formula	space group	case	method	remark	result	measured
NaLiTa2O6	P4/mmm	-	SevenNet-0 (machine-learned potential)	-	wavenumber of the lowest-lying optical phonon at the Brillouin zone centre (negative if imaginary) -228.1 1/cm	-
monoclinic Pt3Pd4NiSi8 (platinum palladium nickel silicide)	Pm	-	MACE-MPA-0 (machine-learned potential)	-	wavenumber of the lowest-lying optical phonon at the Brillouin zone centre (negative if imaginary) 54.69 1/cm	-
Fe3CoPdNi	P4mm	-	EAM (force field)	doubtful: it relaxed to a cell whose proportions differ from the given one's by over 8%	wavenumber of the lowest-lying optical phonon at the Brillouin zone centre (negative if imaginary) 117.9 1/cm	-
WS2	-	sheet, +1.6% uniaxial strain in its plane, at right angles to a shortest lattice vector	GFN1-xTB (tight binding)	-	wavenumber of the lowest-lying optical phonon at the Brillouin zone centre (negative if imaginary) 303.3 1/cm	-
ilmenite-type LiNbO3	R-3	-	SevenNet-0+D3(BJ) (machine-learned potential)	-	wavenumber of the lowest-lying optical phonon at the Brillouin zone centre (negative if imaginary) 154.0 1/cm	-
PtS2	-	sheet	SCAN	-	wavenumber of the lowest-lying optical phonon at the Brillouin zone centre (negative if imaginary) 306.9 1/cm	-
cubic SrTiO3	Pm-3m	+2% uniaxial strain along [110], other dimensions held	PET-MAD-S 1.6 (machine-learned potential)	-	wavenumber of the lowest-lying optical phonon at the Brillouin zone centre (negative if imaginary) -150.8 1/cm	-
cubic ZrPdSn intermetallic	F-43m	+1.5% biaxial strain parallel to (111)	MACE-MPA-0 (machine-learned potential)	-	wavenumber of the lowest-lying optical phonon at the Brillouin zone centre (negative if imaginary) 158.7 1/cm	-
tetragonal GaAl2N3 (gallium aluminum nitride)	I-4m2	-	PET-MAD-S 1.6 (machine-learned potential)	-	wavenumber of the lowest-lying optical phonon at the Brillouin zone centre (negative if imaginary) 220.3 1/cm	-
tetragonal Li2BiH5 (lithium bismuth hydride)	I4/m	-	SevenNet-l3i5+D3(BJ) (machine-learned potential)	doubtful: it relaxed to a cell whose proportions differ from the given one's by over 8%	wavenumber of the lowest-lying optical phonon at the Brillouin zone centre (negative if imaginary) -568.5 1/cm	-
ScLuO3	P3m1	+2.4% biaxial strain in the (0001) plane	DFT-PBEsol	-	wavenumber of the lowest-lying optical phonon at the Brillouin zone centre (negative if imaginary) 150.0 1/cm; mean clamped-ion dielectric constant 4.802; orientationally averaged refractive index in the long-wavelength limit 2.191; n_e − n_o -0.041	-
cubic titanium orthosilicate	F-43m	-	PBE+U	-	wavenumber of the lowest-lying optical phonon at the Brillouin zone centre (negative if imaginary) -43.12 1/cm	-
cubic K3Sb	Fm-3m	-	DFT-PBE	-	wavenumber of the lowest-lying optical phonon at the Brillouin zone centre (negative if imaginary) 56.87 1/cm	-
Al2AsSb	R3m	+1.6% biaxial strain in the (10-10) plane	SevenNet-0 (machine-learned potential)	-	wavenumber of the lowest-lying optical phonon at the Brillouin zone centre (negative if imaginary) 65.24 1/cm	-
SC16 copper(I) bromide	-	pressure: 4 GPa	GFN1-xTB (tight binding)	-	wavenumber of the lowest-lying optical phonon at the Brillouin zone centre (negative if imaginary) 39.61 1/cm	-
tetragonal ZrTiCo2Bi2 intermetallic	P-4m2	-	PET-OMat-S+D3(BJ) (machine-learned potential)	-	wavenumber of the lowest-lying optical phonon at the Brillouin zone centre (negative if imaginary) 73.60 1/cm	-
hexagonal SrPtSb (strontium platinum antimonide)	P-6m2	+1.5% biaxial strain parallel to (0001), zero out-of-plane strain	PET-OMat-S (machine-learned potential)	-	wavenumber of the lowest-lying optical phonon at the Brillouin zone centre (negative if imaginary) 46.22 1/cm	-
rhombohedral Cs2HfCl3I3	R3m	-	SevenNet-l3i5+D3(BJ) (machine-learned potential)	-	wavenumber of the lowest-lying optical phonon at the Brillouin zone centre (negative if imaginary) 16.82 1/cm	-
rhombohedral CuZnO2 (copper zinc oxide)	R-3m	-	DFT-PBEsol	-	wavenumber of the lowest-lying optical phonon at the Brillouin zone centre (negative if imaginary) -99.09 1/cm	-
AsGa2Al3N6	Cm	-	MACE-MPA-0 (machine-learned potential)	-	wavenumber of the lowest-lying optical phonon at the Brillouin zone centre (negative if imaginary) 80.82 1/cm	-
monoclinic GaSbTe3	Cc	-	PET-OMAD-S (machine-learned potential)	-	wavenumber of the lowest-lying optical phonon at the Brillouin zone centre (negative if imaginary) 41.55 1/cm	-
cubic palladium ditelluride	Pa-3	pressure: 3 GPa	DFT-PBE	-	wavenumber of the lowest-lying optical phonon at the Brillouin zone centre (negative if imaginary) 57.43 1/cm	-
rutile-type silica	-	pressure: 6 GPa	DFT-PBE	-	wavenumber of the lowest-lying optical phonon at the Brillouin zone centre (negative if imaginary) 215.8 1/cm; mean clamped-ion dielectric constant 3.439	SiO2 (amorphous) at ambient pressure: electronic permittivity = 2.13 (293 K, square of refractive index)
ordered GaSe0.5S0.5	-	2D sheet	DFT (r2SCAN)	-	wavenumber of the lowest-lying optical phonon at the Brillouin zone centre (negative if imaginary) 65.48 1/cm	-
GeSi5	I-4m2	-2.25% biaxial strain in the (001) plane, other dimensions held	DFT-PBE	-	wavenumber of the lowest-lying optical phonon at the Brillouin zone centre (negative if imaginary) 105.7 1/cm	-
CaF2-type PtGa2	-	-	DFT-PBE	-	wavenumber of the lowest-lying optical phonon at the Brillouin zone centre (negative if imaginary) 155.5 1/cm	-
hexagonal niobium carbide	P-6m2	at the lattice parameters of WC	DFT-PBEsol	-	wavenumber of the lowest-lying optical phonon at the Brillouin zone centre (negative if imaginary) 579.5 1/cm	-
monoclinic TiWGe2Si2	C2	-	MACE-MPA-0 (machine-learned potential)	-	wavenumber of the lowest-lying optical phonon at the Brillouin zone centre (negative if imaginary) 107.5 1/cm	-
monoclinic sodium hydroxide	-	-	DFT-PBEsol	-	wavenumber of the lowest-lying optical phonon at the Brillouin zone centre (negative if imaginary) -373.5 1/cm; mean clamped-ion dielectric constant 2.437; orientationally averaged refractive index in the long-wavelength limit 1.561	NaOH (orthorhombic, Cmcm): refractive index = 1.47 (at 589 nm, middle principal value)
hexagonal Au3Ag3Sb2 (gold silver antimonide)	P-6m2	-	PET-OMat-S (machine-learned potential)	-	wavenumber of the lowest-lying optical phonon at the Brillouin zone centre (negative if imaginary) 19.46 1/cm	-
hexagonal vanadium nitride	P6_3/mmc	-3% biaxial strain parallel to (0001)	DFT (r2SCAN)	-	wavenumber of the lowest-lying optical phonon at the Brillouin zone centre (negative if imaginary) 302.3 1/cm	-
rhombohedral B2NP	R3m	-	DFT-PBE	-	wavenumber of the lowest-lying optical phonon at the Brillouin zone centre (negative if imaginary) 296.9 1/cm; mean clamped-ion dielectric constant 7.777	-